First-principles data

We ran DFT (LDA) on ordered In0.5Ga0.5Sb (R-3m) (remark: without LO-TO splitting) and found that its top optical phonon is 121 cm-1.
When HgGaSe2 (I4/mcm) (at 2 GPa) is calculated with optB88-vdW, the density of states within about 0.2 eV of the Fermi level is 0.396 states/eV per atom.
We ran LAK on FeCoPdNi (P2/m) ((001) plane strained biaxially by +1%) and found that its density of states within about 0.2 eV of the Fermi level is 0.558 states/eV per atom, its mean Fermi velocity is 4.279 10⁵ m/s, its spin polarisation near the Fermi level is -55.39 % and its largest spin moment on one atom is 3.151 μB.
When YIrSi3 (I4mm) is calculated with DFT-PBEsol, the lattice constant a is 4.156 Å, the lattice constant c is 9.749 Å, the density is 7.208 g/cm³ and the mean distance to the nearest neighbour is 2.477 Å.
When Ta2CoIrGe2 (Pmc2_1) is calculated with DFT-r2SCAN, the longest distance from Ta to its first shell of neighbours is 3.370 Å.
When Fr3Rb2AgSbP (R3m) is calculated with DFT-r2SCAN, the hole mass (harmonic mean over directions) is 1.065 m_e.
We ran DFT-PBEsol on Ba2Ni4Sn3Bi (P-4m2) and found that its volume is 22 Å³/atom.
When Lu2Co3NiSi4 (C222) is calculated with BEEF-vdW, the density of states within about 0.2 eV of the Fermi level is 0.632 states/eV per atom.
We ran DFT (LDA) on C8H6Te2 (P2_1/c) (remark: doubtful) and found that its hole mass (harmonic mean over directions) is 1.405 m_e.
We ran optB86b-vdW on LuInSn2 (P4/nmm) (shear strain of +4.5% between the [110] and [001] directions) and found that its density of states within about 0.2 eV of the Fermi level is 0.475 states/eV per atom.
When MgIn2SnN4 (I-42m) (keeping the MgIn2GeN4 lattice) is calculated with M06-SX, the theoretical band gap is 2.0 eV.
We ran DFT-r2SCAN on C4H14I2CoN2O6 (P21/c) and found that its energy of formation is -0.7 eV/atom.